Q: What does DFT-r2SCAN give for MgTiO3 [C2/m]?
A: The formation energy is -3.2 eV per atom.
Measurements on MgTiO3 (R-3) find a formation enthalpy of -1576.2 kJ/mol.

Task: estimate the DFT-PBE result for Cd$_3$Mn$_2$ZnO$_6$ [Cm].
Answer: formation energy -1.2 eV per atom